Calculated properties

With r²SCAN+rVV10//rev-vdW-DF2, we obtain for the reaction Mo((CH3)3CN)2(HN(CH3)2)(NH)* → Mo((CH3)3CN)2(NH)* + HN(CH3)2* on Mo/N-terminated β-Mo2N(001) (remark: the same calculation in rev-vdW-DF2 missed its lab check) an activation barrier from the adsorbed reactant of 0.26 eV.
Calculations on the reaction Ir(EtCp)* → Ir* + (EtCp)* on Al/Ir-terminated IrAl(110) with r²SCAN+rVV10//rev-vdW-DF2 (remark: the same calculation in rev-vdW-DF2 missed its lab check; the barrier may be too low, as DFT didn't follow the whole path; a much lower path may exist; DFT didn't follow the whole path) yield an activation barrier from the adsorbed reactant of 2.34 eV.
Calculations on CH<sub>3</sub>N(C)CH<sub>2</sub>C(CH<sub>2</sub>)O* dissociation to CH<sub>3</sub>N(C)CH<sub>2</sub>C(CH)O* + H* at the (111) surface of nickel with optB88-vdW//rev-vdW-DF2 (remark: the same calculation in rev-vdW-DF2 missed its lab check) yield an activation barrier from the adsorbed reactant of 0.67 eV.
With r²SCAN+rVV10//rev-vdW-DF2, we obtain for SiCl<sub>3</sub>CH<sub>3</sub>* → CH<sub>3</sub>* + SiCl<sub>3</sub>* on hex. MoSi<sub>2</sub>(10-11) (Si-term.) (remark: the same calculation in rev-vdW-DF2 missed its lab check) an activation barrier from the adsorbed reactant of 2.17 eV and an energy of the transition state relative to the gas-phase reactant of 1.70 eV.
With rev-vdW-DF2, we obtain for the reaction CCCC* → CCC* + C* on Mo(110) (remark: this method missed its lab check) an activation barrier from the adsorbed reactant of 1.38 eV.
With rev-vdW-DF2, we obtain for the dissociation of CH<sub>3</sub>N* into CH<sub>2</sub>N* and H* on the Si-terminated HfSi(210) surface (lattice parameters b < c < a) (remark: this method missed its lab check) an activation barrier from the adsorbed reactant of 0.92 eV.
Calculations on the reaction Si2Cl6* → 2 SiCl3* on Ni/Si-terminated NiSi(111) precovered with 2.6 Si per nm² (cell cross-section 1.16 nm^2) with optB88-vdW//rev-vdW-DF2 (remark: the same calculation in rev-vdW-DF2 missed its lab check on clean surfaces' barriers; only an estimate, as no saddle converged) yield an activation barrier from the adsorbed reactant of 1.15 eV and an energy of the transition state relative to the gas-phase reactant of 0.44 eV.
With rev-vdW-DF2, we obtain for the reaction cyclo[CH2CH2CH2CH2CH2CH]* → cyclo[CH2CH2CH2CH2CHCH]* + H* on Al-terminated Al3Ti(110) (remark: this method missed its lab check) an activation barrier from the adsorbed reactant of 1.22 eV.